With r2SCAN meta-GGA, we obtain for MgCdSi2P4 (No. 82) (remark: signs depend on the cell's orientation) an electro-optical coefficient r41 of -2.94 pm/V, an electro-optical coefficient r63 of -2.90 pm/V, an electro-optical coefficient r13 of -0.24 pm/V and an electro-optical coefficient r51 of -0.19 pm/V.

Calculations on GaGeAsS (P3m1) with r2SCAN and r2SCAN+rVV10 (remark: signs depend on the cell's orientation) yield an electro-optical coefficient r33 of -1.62 pm/V, an electro-optical coefficient r51 of -1.11 pm/V, an electro-optical coefficient r13 of -0.56 pm/V and an electro-optical coefficient r22 of -0.54 pm/V.

Calculations on Ag3SiF7 (No. 8) with r2SCAN meta-GGA (remark: signs depend on the cell's orientation) yield an electro-optical coefficient r31 of 3.87 pm/V, an electro-optical coefficient r11 of 1.51 pm/V, an electro-optical coefficient r21 of -1.30 pm/V, an electro-optical coefficient r23 of 1.01 pm/V, an electro-optical coefficient r51 of -0.95 pm/V and an electro-optical coefficient r53 of 0.67 pm/V.

Calculations on Cu2ZnZrS4 (No. 121) with r2SCAN meta-GGA (remark: signs depend on the cell's orientation) yield an electro-optical coefficient r41 of -3.60 pm/V and an electro-optical coefficient r63 of -2.90 pm/V.

With r2SCAN and r2SCAN+rVV10, we obtain for BaTe3 (No. 113) (remark: signs depend on the cell's orientation) an electro-optical coefficient r63 of 6.02 pm/V and an electro-optical coefficient r41 of 1.93 pm/V.

Calculations on AgAlSiO4 (No. 82) with r2SCAN meta-GGA (remark: signs depend on the cell's orientation) yield an electro-optical coefficient r13 of 2.03 pm/V, an electro-optical coefficient r51 of 1.30 pm/V, an electro-optical coefficient r63 of -0.56 pm/V and an electro-optical coefficient r41 of -0.50 pm/V.

Calculations on hilgardite-1A (Ca2B5O9Cl·H2O) (No. 1) with r2SCAN meta-GGA (remark: signs depend on the cell's orientation) yield an electro-optical coefficient r53 of 0.82 pm/V, an electro-optical coefficient r31 of 0.80 pm/V, an electro-optical coefficient r22 of -0.70 pm/V, an electro-optical coefficient r21 of -0.52 pm/V, an electro-optical coefficient r41 of 0.48 pm/V and an electro-optical coefficient r63 of 0.43 pm/V.

With r2SCAN meta-GGA, we obtain for BeSiAsP (No. 24) (remark: signs depend on the cell's orientation) an electro-optical coefficient r63 of -0.87 pm/V, an electro-optical coefficient r41 of -0.84 pm/V and an electro-optical coefficient r52 of -0.79 pm/V.

Calculations on C40 CrSi2 with r2SCAN meta-GGA (remark: signs depend on the cell's orientation) yield an electro-optical coefficient r41 of 0.29 pm/V.

Calculations on AgAlP2Se6 (No. 5) with r2SCAN and r2SCAN+rVV10 (remark: signs depend on the cell's orientation) yield an electro-optical coefficient r12 of 4.02 pm/V, an electro-optical coefficient r61 of 4.01 pm/V, an electro-optical coefficient r22 of -3.72 pm/V, an electro-optical coefficient r32 of 0.85 pm/V, an electro-optical coefficient r43 of 0.32 pm/V and an electro-optical coefficient r41 of 0.21 pm/V.

Calculations on BaGa2SiS6 (No. 1) with r2SCAN meta-GGA (remark: signs depend on the cell's orientation) yield an electro-optical coefficient r12 of -1.91 pm/V, an electro-optical coefficient r61 of -1.70 pm/V, an electro-optical coefficient r22 of -1.70 pm/V, an electro-optical coefficient r51 of 0.95 pm/V, an electro-optical coefficient r13 of 0.72 pm/V and an electro-optical coefficient r31 of 0.70 pm/V.

With r2SCAN meta-GGA, we obtain for Mg2SnSiP4 (I-4) (remark: signs depend on the cell's orientation) an electro-optical coefficient r63 of 2.79 pm/V, an electro-optical coefficient r41 of 2.70 pm/V, an electro-optical coefficient r51 of 0.86 pm/V and an electro-optical coefficient r13 of 0.81 pm/V.